Computed values

The (103) facet of tetragonal Ca₃Mn₂O₆ [#139] (Ca termination above 2 O) was studied in r2SCAN+U, where its depth of empty surface states below the conduction band minimum equals 0.52 eV and its directionally averaged tensile surface stress equals 0.0 N/m. The (101̄1) facet of rhombohedral double perovskite La₂NiMnO₆ (half a plane of Ni termination above O) was studied in r2SCAN+U, where its depth of empty surface states below the conduction band minimum equals 0.19 eV and its directionally averaged tensile surface stress equals -0.5 N/m. Within r2SCAN meta-GGA, the (101̄1) facet of hexagonal YScO₃ [#194] (half a plane of Y termination above 2 O) is found to have a depth of empty surface states below the conduction band minimum of 0.49 eV and a directionally averaged tensile surface stress of 0.7 N/m. Within r2SCAN+rVV10, the (100) surface of Ca(NH3)2(BH4)2 [Pbcn] (ending in 2 H (out of 3 H) over H, HB (out of NH2B), NH (out of NH2B), H, H (out of 3 H) and Ca) is found to have a depth of empty surface states below the conduction band minimum of 0.19 eV and a directionally averaged tensile surface stress of 0.1 N/m. Within r2SCAN+U, the (100) facet of orthorhombic BaNiF₄ [#36] (half a plane of BaNiF₄ termination above BaNiF₄) is found to have a depth of empty surface states below the conduction band minimum of 0.71 eV and a directionally averaged tensile surface stress of 0.7 N/m. The (101) facet of tetragonal CdP₂ (Cd (out of CdP) termination above P (out of CdP) and P) was studied in r2SCAN meta-GGA, where its depth of empty surface states below the conduction band minimum equals 0.79 eV and its directionally averaged tensile surface stress equals 0.4 N/m. The (100) surface of BaFe2(P2O7)F2 [Pmmn] (ending in half a plane of Fe over 2 O) was studied in r2SCAN+U, where its depth of empty surface states below the conduction band minimum equals 0.61 eV and its directionally averaged tensile surface stress equals 0.6 N/m. The (20-1) surface of Ba2BiSbO6 [C2/m] (ending in half a plane of Bi over BaO2) was studied in r2SCAN meta-GGA, where its depth of empty surface states below the conduction band minimum equals 0.17 eV and its directionally averaged tensile surface stress equals 1.3 N/m.